First-principles data

r2SCAN predicts that Ba₂SrSi₄(111) surface (P4₂/mnm, tetragonal) has an ionization potential (IP) of 2.0 eV.

HSE06 gives Ba₃Al₂Te₆ (R3̄c, rhombohedral) a formation enthalpy of -1.3 eV per atom.